compound; method; remark; result
beta-NaFeO2-type GaLiS2; ensemble Monte Carlo (on r2SCAN's valleys corrected by HSE06); -; "relative decrease in electron velocity between the peak-velocity field and twice that field 26 %; maximum electron drift velocity 1.096 10⁷ cm/s; field required for 90% of maximum electron velocity 95 kV/cm; electron mobility parallel to the electric field (Monte Carlo) 200 cm² V⁻¹ s⁻¹; threshold field E_th for peak electron velocity 150 kV/cm; average electron energy at 100 kV/cm 0.076 eV"
tetragonal MoO6Sr2Zn; ensemble Monte Carlo (on r2SCAN's valleys corrected by HSE06); with imaginary phonons left out, with couplings borrowed from higher states; "relative decrease in electron velocity between the peak-velocity field and twice that field 6 %; maximum electron drift velocity 0.70 10⁷ cm/s; field required for 90% of maximum electron velocity 1300 kV/cm; electron mobility parallel to the electric field (Monte Carlo) 16 cm² V⁻¹ s⁻¹; average electron energy at 300 kV/cm 0.054 eV; average electron velocity over the first 50 nm at 300 kV/cm 0.34 10⁷ cm/s"